Computed values

| Formula | Space group | Theory | Remark | Hole mass (harmonic mean over directions) [m_e] |
|---|---|---|---|---|
| SrNiTeO6 | P312 | PBEsol+U | doubtful | 3.247 |